formula  symmetry  functional  remark  result
FeCo2BSn  P4/mmm, tetragonal  DFT-PBE  doubtful  formation energy per atom -0.08 eV atom⁻¹
As2SSeI2  Pmn21, orthorhombic  PBE+D3(BJ)  -  calculated bandgap 1.11 eV